Simulation summary

When Li2SbNbO6 (space group R-3) (+1.5% uniaxial strain along [0001], other dimensions held) is calculated with HSE06@PBE, the theoretical minimum direct energy gap is 5.122 eV.